First-principles data

compound  symmetry  case  theory  result
orthorhombic B₃As₂Sb  Imm2, No. 44  biaxial ε_∥ = -1.2%, (010) plane  DFT-r2SCAN  lowest q = 0 optical phonon frequency ν_opt (minus sign if imaginary) 147.9 cm^-1; lattice thermal conductivity at 300 K, averaged over x, y and z 302.7 W/(m·K); average κ_L at 300 K (isotopically pure) 375.4 W/(m·K)
tetragonal Ti₄Ni₄In₂BiSb  I4̄, No. 82  -  PET-OMat-S+D3(BJ) (machine-learned potential)  lowest q = 0 optical phonon frequency ν_opt (minus sign if imaginary) 89.24 cm^-1
monoclinic Na₂HgTe₂  P2₁/m, No. 11  at the lattice parameters of In₂HgTe₂  PET-OMat-S (machine-learned potential)  lowest q = 0 optical phonon frequency ν_opt (minus sign if imaginary) -147.8 cm^-1
cubic IrRhZnGa  F4̄3m, No. 216  biaxial ε_∥ = -3%, (110) plane  DFT-r2SCAN  lowest q = 0 optical phonon frequency ν_opt (minus sign if imaginary) 160.1 cm^-1